crystal & space group & case & theory & result \\
\hline
Fe₆Co₆PtNi & P4mm & +3% uniaxial strain along [100] & MACE-MPA-0 (machine-learned potential) & cell volume per atom 12 Å^3/atom \\
TaZrC & P3m1 & - & DFT (PBE) & enthalpy of formation -0.6 eV per atom \\